Calculations on Ge(100) 2×1 with both atoms of every dimer bearing one H, after 4.7 HCl per nm² have adsorbed (lateral cell area of 1.28 nm²) with r2SCAN+rVV10 (remark: a rebuilt layer, which a real surface needn't reach; from a provisional projection) yield a mean Cl-Ge ICOHP for added chlorine bonded to 1 Ge of -6.13 eV and an average Cl–Ge ICOBI of added Cl atoms coordinated to 1 Ge of 0.86.